DFT results

Within one-shot HSE06 on r²SCAN+rVV10 orbitals and geometries, a free-standing (001) film of 6 cation layers cut from antipolar orthorhombic (Pbca) HfO2 (indexed on a 10.0 × 5.2 × 5.0 Å cell, with 2 HF taken up on each face per 52 Å² cell) (remark: this method missed its lab check; sensitive to the arrangement of H; the k-mesh can miss a band edge) is found to have an IP (bulk VBM, average of both sides) of 9.12 eV.